HfZr₂Au (P4/mmm) / SCAN+rVV10 / DOS within ~0.4 eV of EF: 0.818 states/eV per atom
Ca6IrAg5 (C2/m) / r2SCAN+SOC / DOS within ~0.4 eV of EF: 0.548 states/eV per atom